First-principles data

Hf3NbC2Si2 [P-6m2] was studied in PBEsol, where its E_f equals -0.80 eV/atom. Within PBEsol+SOC, VS2 [P42/mnm] is found to have a calculated band gap Eg of 0.00 eV. RbKNaBi intermetallic [P63mc, no. 186] was studied in PET-MAD-S 1.6 (machine-learned potential) (remark: without LO-TO splitting), where its highest Γ-point phonon frequency equals 140 cm⁻¹. strontium calcium tin sulfide (Sr4CaSnS6) [C2/m, no. 12] was studied in r2SCAN, where its mean distance between the calcium site and the 6 closest atoms equals 2.922 Å. Hg4Cd2S5Se [P3m1, no. 156] was studied in TPSS, where its calculated band gap Eg equals 0.00 eV. CuSrBaAsO [Cm, no. 8] was studied in SevenNet-0+D3(BJ) (machine-learned potential), where its E_f equals -1.43 eV/atom. Within r2SCAN, Fe5Pt4Co [P4/mmm] is found to have a magnetization M of 1.91 μB/atom. barium bismuth antimonide (Ba3Bi2Sb4) [C2/c, no. 15] was studied in PBEsol, where its E_f equals -0.63 eV/atom.